Crystal  System  Functional  Remark  Lattice constant a [Å]
zinc blende AlN co-doped with 4.17% Be and 4.17% Zr on the cation sites  zero pressure, one Al44Be2Zr2N48 SQS  r2SCAN+rVV10  not checked against measurements  4.379